Calculated properties

[r2SCAN molecular dynamics] OH-terminated a-Al2O3, reconstructed, then dosed with HCl at 3.6 nm⁻², recoil ejection of AlCl(OH2) from the surface, outward momentum normal to the surface imparted to the entire AlCl(OH2) moiety, attached via 3 Al–O bonds with its Al lying 1.47 Å beneath the topmost atom, 1.11 nm² simulation cell, 0 K (remark: not checked against measurements; may be off, as the trajectory didn't conserve energy well; a learned potential made the glass; the threshold for a recoil of one of its atoms alone could be quite different): threshold recoil energy at which the Al leaves as AlCl(OH)2 = 10.2 eV
[r2SCAN molecular dynamics] Cl-for-OH exchanged (3.4 nm⁻²) reconstructed amorphous InGaZnO4 with OH, recoil ejection of Zn from the surface, Zn launched straight out along the surface normal, 3×Zn-O + 1×Zn-Cl bonds, 1.79 Å under the highest atom, A = 1.16 nm², T = 0 K (remark: not checked against measurements; it probably has to squeeze past another atom; a learned potential made the glass): threshold recoil energy at which the Zn leaves as ZnO = 14.2 eV
[r2SCAN molecular dynamics] H-modified Mo(110) (3.6 H nm⁻² added to the bare surface), recoil ejection of H from the surface, PKA: outermost H with 3 H–Mo bonds to the surface, direction: outward normal, cell: 0.84 nm², temperature: 0 K (remark: this method missed its lab check on differences between elements' cohesive energies): recoil energy threshold = 3.22 eV, Eth(recoil)/E_removal(frozen atoms) = 1.01
[r2SCAN molecular dynamics] initially bare α-quartz SiO2(0001), closed by siloxane bridges, then modified (added HCl: 0.7 per nm²), recoil ejection of Cl from the surface, kick along the outward normal to the Cl atom, which has 1 Cl-Si bond to the surface and is outermost, 1.44 nm² cell at 0 K (remark: not checked against measurements): recoil energy threshold = 5.99 eV, Eth(recoil)/E_removal(frozen atoms) = 1.19
[r2SCAN molecular dynamics] Br-modified Al(111) (7.3 Br nm⁻² added to the bare surface), recoil ejection of AlBr2 from the surface, outward momentum normal to the surface imparted to the entire AlBr2 moiety, attached via 2 Al–Br bonds with its Al lying 1.27 Å beneath the topmost atom, 0.83 nm² simulation cell, 0 K (remark: this method missed its lab check on differences between elements' cohesive energies; the threshold for a recoil of one of its atoms alone could be quite different): threshold recoil energy at which the Al leaves as AlBr3 = 3.35 eV
[r2SCAN molecular dynamics] monoclinic HfO2(-111), starting from the bare surface, with 2 Br put in place of O at 3.1 per nm², recoil ejection of HfBr2 from the surface, outward-normal kick to the whole HfBr2 group incl. shared ligands, 4 Hf-O and 3 Br-Hf bonds to the surface, Hf 2.50 Å below the highest atom, 1.31 nm² cell, 0 K (remark: not checked against measurements; it probably comes clear as an ion, and the cost of making it neutral is counted; may be off, as the trajectory didn't conserve energy well; it passes close to another atom; the threshold for a recoil of one of its atoms alone could be quite different): threshold recoil energy at which the Hf leaves as HfBr3O = 30.0 eV
[r2SCAN molecular dynamics] bare bixbyite In2O3(111), recoil ejection of O from the surface, velocity given to the outermost O atom at 25° from the outward normal, random unshadowed azimuth, O-In bonds to the surface: 3, 1.78 nm² cell, T = 0 K (remark: not checked against measurements; not converged with the k-mesh): recoil energy threshold = 6.83 eV, Eth(recoil)/E_removal(frozen atoms) = 1.14
[r2SCAN molecular dynamics] adsorbate-free Co(0001), recoil ejection of Co from the surface, outermost Co with 9 Co–Co bonds to the surface, kicked 25° from the outward normal at a random open azimuth, 0.63 nm² cell, 0 K (remark: this method missed its lab check on differences between elements' cohesive energies; a weaker kick sends it skimming sideways, and might free it in the end): recoil energy threshold = 7.69 eV, Eth(recoil)/E_removal(frozen atoms) = 1.29
[r2SCAN molecular dynamics] clean In0.5Ga0.5As(110) surface, recoil ejection of In from the surface, PKA: In, 3 In-As bonds to the surface, depth 0.71 Å below the highest atom, polar angle 25° from the outward normal, random unblocked azimuth, 1.46 nm² cell, 0 K (remark: not checked against measurements; a weaker kick sends it skimming sideways, and might free it in the end): recoil energy threshold = 6.14 eV, Eth(recoil)/E_removal(frozen atoms) = 1.15
[r2SCAN molecular dynamics] monolayer of MoS2 with S replaced by O at 2.9 per nm², recoil ejection of Mo from the surface, Mo launched straight out along the surface normal, 4×Mo-S + 2×Mo-O bonds, 1.66 Å under the highest atom, A = 1.40 nm², T = 0 K (remark: not checked against measurements; it probably has to squeeze past another atom): recoil energy threshold = 19.3 eV, Eth(recoil)/E_removal(frozen atoms) = 1.38
[r2SCAN molecular dynamics] initially bare Ru(0001), then modified (added S: 1.3 per nm²), recoil ejection of S from the surface, kick along the outward normal to the S atom, which has 3 S-Ru bonds to the surface and is outermost, 0.76 nm² cell at 0 K (remark: this method missed its lab check on differences between elements' cohesive energies): recoil energy threshold = 6.28 eV, Eth(recoil)/E_removal(frozen atoms) = 1.04